DFT results

[ωB97M-V/SMD//B3LYP-D4] first intermediate in Hf–O bond rupture by aqueous HF₂⁻ attack on a Hf(OH)₃–OHf(OH)₃ cluster representing HfO₂, 1 further explicit water, etchant at 1 mol/L, a path on which the metal first binds the new group; at this point: with the bond whole and a new group other than water on the metal: Hf–O(leaving group) Wiberg bond index = 0.93, intrinsic atomic orbital (IAO) charge on the Hf center = 1.82 e, IAO partial charge of the leaving oxygen atom = -0.88 e, WBI(Hf–F, new bond) = 0.65